First-principles data

| formula | method | remark | thermodynamic threshold (T = 0 K) [eV] |
|---|---|---|---|
| gas-phase ion-pair formation e⁻ + WF5(NHtBu) → WF4(NHtBu)⁺ + F⁻ + e⁻ | ωB97M-V//ωB97X-D3(BJ) | not checked against measurements | 8.88 |